HSE06 gives GeV2O6 in P42/mnm a magnetic moment per atom of 0.00 μ_B/atom.
r2SCAN+rVV10 predicts that Ag₂Cd₃Cl₈ in R3̄m has a magnetic moment per atom of 0.00 μ_B/atom.
r²SCAN predicts that CoSi₄ in I4/mmm has a magnetic moment per atom of 0.00 μ_B/atom.
HSE06 gives Sc₃AlO₆ in R3̄ a magnetic moment per atom of 0.00 μ_B/atom.
r²SCAN gives CsGaO₂ in Fd3̄m a magnetic moment per atom of 0.00 μ_B/atom.
r²SCAN predicts that NiIrO₄ in Cmmm has a magnetic moment per atom of 0.00 μ_B/atom.
HSE06 gives La₄O₄Se₃ in Amm2 a magnetic moment per atom of 0.00 μ_B/atom.
r²SCAN predicts that MnFe₃Si₈ in P4/mmm (remark: the magnetic order is undecided) has a magnetic moment per atom of 0.10 μ_B/atom.
r2SCAN+rVV10 gives KPtIn₃ in I4mm a magnetic moment per atom of 0.00 μ_B/atom.
vdW-DF3-opt2 predicts that InGaSeS in P3̄m1 has a magnetic moment per atom of 0.00 μ_B/atom.
r2SCAN+U predicts that Ti₂VO₄ in C2/m has a magnetic moment per atom of 0.00 μ_B/atom.
HSE06 predicts that Cd₂SnSiN₄ in Pmn2₁ has a magnetic moment per atom of 0.00 μ_B/atom.
r²SCAN predicts that IrWO6 in P21/c has a magnetic moment per atom of 0.00 μ_B/atom.
r²SCAN predicts that Pd₇TlGe₂ in I4/mmm has a magnetic moment per atom of 0.00 μ_B/atom.
r²SCAN predicts that CsLa₃O₅ in Pnma has a magnetic moment per atom of 0.00 μ_B/atom.
r²SCAN gives Heusler Ru2MnGa in Fm-3m a magnetic moment per atom of 0.00 μ_B/atom.
r²SCAN gives Zr₂Ni₂Cu in Immm a magnetic moment per atom of 0.00 μ_B/atom.
r2SCAN+U gives CrVMoO7 in P-1 a magnetic moment per atom of 0.00 μ_B/atom.
r2SCAN+U predicts that MnAs₂O₆ in P3̄1m has a magnetic moment per atom of 0.00 μ_B/atom.
HSE06 predicts that rock-salt BaPo has a magnetic moment per atom of 0.00 μ_B/atom.
r²SCAN gives HoThCo4 in F-43m (remark: 4f moments left out) a magnetic moment per atom of 0.52 μ_B/atom.
r2SCAN+rVV10 predicts that Bi₃NbO₇ in C222₁ has a magnetic moment per atom of 0.00 μ_B/atom.
HSE06 predicts that Nd₂GeP in Cmcm (remark: 4f moments left out) has a magnetic moment per atom of 0.00 μ_B/atom.
r²SCAN gives Ti₂HgN in P6₃/mmc a magnetic moment per atom of 0.00 μ_B/atom.
r²SCAN predicts that Nd₅Sb₃ in P6₃/mcm (remark: 4f moments left out; the magnetic order is undecided) has a magnetic moment per atom of 0.12 μ_B/atom.
r²SCAN predicts that TbRh₃Sn₂ in P3̄m1 (remark: 4f moments left out) has a magnetic moment per atom of 0.00 μ_B/atom.
r²SCAN predicts that Sr2PbO4-type Cd₂SnO₄ has a magnetic moment per atom of 0.00 μ_B/atom.
r2SCAN+rVV10 gives Li₂ZnGeTeS₃ in P1 a magnetic moment per atom of 0.00 μ_B/atom.
r²SCAN gives MgGaAlS₄ in I4̄ a magnetic moment per atom of 0.00 μ_B/atom.
r²SCAN predicts that Cd₃₁NiSe₃₂ in P1̄ has a magnetic moment per atom of 0.00 μ_B/atom.
r²SCAN gives TaS in Fm3̄m a magnetic moment per atom of 0.00 μ_B/atom.
r2SCAN+rVV10 predicts that Th3RuTe2 in P4/mmm (remark: the magnetic order is undecided) has a magnetic moment per atom of 0.21 μ_B/atom.